First-principles data

* Tl4BaTe7 (P4/mbm): r2SCAN+rVV10 net spin moment 0.0 μ_B/atom